Computed values

MACE-MPA-0 (machine-learned potential) predicts that Hf₃N₄Zr (space group Pm-3m, #221) has a shear modulus (Hill average) of 125.8 GPa, a Young's modulus (Hill average) of 327.4 GPa, an elastic constant C11 of 505.1 GPa, an elastic constant C12 of 160.5 GPa, an elastic constant C44 of 101.7 GPa and a Poisson's ratio (Hill average) of 0.302.